GLLB-SC gives Ge$_{2}$TiCl$_{8}$ [C2/m] (remark: doubtful) a mean electron mass of 1.32 electron masses.
PET-OMat-S (machine-learned potential) gives ordered MgS$_{0.6}$Se$_{0.4}$ [I-4m2] (remark: without LO-TO splitting) a top optical phonon of 379 cm⁻¹.
LAK predicts that La6As2SbBi2P [C2/m] has a density of states within about 0.4 eV of the Fermi level of 0.143 states/eV per atom.
WC predicts that Ta$_{2}$WSi$_{6}$ [C222] has a density of states within about 0.2 eV of the Fermi level of 0.305 states/eV per atom.